Calculated properties

r²SCAN predicts that a random substitutional alloy of Ni$_{0.75}$Zn$_{0.25}$Pt [P4/mmm] has a formation energy of -0.2 eV/atom.